DFT results

At the DFT-r2SCAN level, CdHf$_{3}$N (space group No. 63) shows a bulk elastic modulus of 149 GPa. At the DFT-r2SCAN level, NTi$_{3}$ (space group No. 194) shows a bulk elastic modulus of 160 GPa. According to DFT-r2SCAN, Ca$_{3}$O$_{9}$Sc$_{4}$ (space group No. 155) has a bulk elastic modulus of 145 GPa. According to DFT-r2SCAN, Cu4MnSe4 (space group P-43m) has a bulk elastic modulus of 71 GPa. At the DFT-r2SCAN level, Cu$_{3}$Ge (space group No. 221) shows a bulk elastic modulus of 144 GPa. At the r2SCAN+rVV10 level, AlSiCN (space group P3m1) shows a bulk elastic modulus of 219 GPa. According to DFT-r2SCAN, CuInLi$_{2}$ (space group No. 216) has a bulk elastic modulus of 53 GPa. At the DFT-r2SCAN level, Sr3Pd2Zn2P4 (space group P-3m1) shows a bulk elastic modulus of 77 GPa. According to DFT-r2SCAN, AlGeV$_{6}$ (space group No. 200) has a bulk elastic modulus of 184 GPa. At the DFT-r2SCAN level, alpha-MoNiO$_{4}$ shows a bulk elastic modulus of 142 GPa. According to DFT-r2SCAN, Mn$_{3}$Pd$_{5}$ (space group No. 65) has a bulk elastic modulus of 150 GPa. According to DFT-r2SCAN, Ge$_{3}$Ru$_{2}$Sc$_{3}$ (space group No. 63) has a bulk elastic modulus of 125 GPa.